Calculated properties

SiO₂-covered Si₃N₄, Si atom (bonded to 2 O at 1.68 to 1.69 Å, 1 N at 1.71 Å and 1 Si at 2.36 Å; 1.4 Å from the defect's centre; 0.3 Å into the amorphous SiO2 from the interface) at an O vacancy (charge -2; 0.4 Å into the amorphous SiO2 from the interface) in a stack / r²SCAN ΔSCF on HSE06 geometries (remark: atoms' shifts narrowly missed their lab check; one small model of the interface; the carrier is trapped on other atoms nearby; the frozen core made Si's shifts 12% too large in test molecules; includes this model's interface dipole) / Si 2p BE shift (reference: mean peak position inside the amorphous Si₃N₄, defect absent) -1.91 eV
alpha-alumina, hafnium-silicon pair (HfAl–SiAl), charge 0, atom: Si with 3 O at 1.72 Å, part of the defect / r²SCAN ΔSCF (remark: such values missed their lab check; the frozen core may make Si's shifts 10 to 20% too large) / Si 2p XPS chemical shift vs. Si on the Al site (q = +1) -3.07 eV / initial-state Si 2p binding-energy shift with respect to the Si_Al defect with charge +1 -2.89 eV / final-state relaxation contribution to the Si 2p BE shift (reference: Si on the Al sublattice at charge +1) -0.18 eV